Calculated properties

According to a calculation of effective masses (r²SCAN on HSE06's structure, without spin-orbit coupling), ZnAlAsSe (Pmm2) has a direction-averaged hole mass of 0.41 m0, an electron density-of-states effective mass of 0.18 m0, a m*_e along the lightest axis of 0.15 m0, an electron effective mass in the heaviest direction of 0.23 m0, an energy of the next band above the CBM at the same k-point, relative to the CBM of 0.83 eV and a density of states effective mass of holes m_dh of 1.50 m0. At the a calculation of effective masses (r²SCAN on HSE06's structure, without spin-orbit coupling) level, Sr2PbO4-type Cd2SnO4 shows a direction-averaged hole mass of 2.98 m0, an electron density-of-states effective mass of 0.18 m0, a m*_e along the lightest axis of 0.18 m0, an electron effective mass in the heaviest direction of 0.20 m0, an energy of the next band above the CBM at the same k-point, relative to the CBM of 3.23 eV and a density of states effective mass of holes m_dh of 8.15 m0. Measurements on Cd2SnO4 (phase not stated) find an electron mass of 0.36 m_e (film, 7e+20 carriers per cm³, 298 K, degenerate n-type, sputtered, from real permittivity, optical Drude analysis). At the r²SCAN, averaged at 300 K level, BaCuInSe3 (Cmcm) shows a direction-averaged hole mass of 1.46 m0. At the r²SCAN, averaged at 300 K level, InSnTeI (Pmn2_1) shows a direction-averaged hole mass of 0.43 m0. According to r²SCAN, averaged at 300 K, NbSe2I2 (C2/m) has a direction-averaged hole mass of 1.90 m0. According to r²SCAN, averaged at 300 K, YAgS2 (R-3m) has a direction-averaged hole mass of 0.68 m0. At the r²SCAN, averaged at 300 K level, LiAl7Si2N10 (Pca2_1) shows a direction-averaged hole mass of 2.54 m0. At the a calculation of effective masses (r²SCAN on HSE06's structure, without spin-orbit coupling) level, defect chalcopyrite HgAl2S4 shows a direction-averaged hole mass of 2.32 m0, an electron density-of-states effective mass of 0.29 m0, a m*_e along the lightest axis of 0.25 m0, an electron effective mass in the heaviest direction of 0.42 m0, an energy of the next band above the CBM at the same k-point, relative to the CBM of 1.48 eV and a density of states effective mass of holes m_dh of 6.75 m0.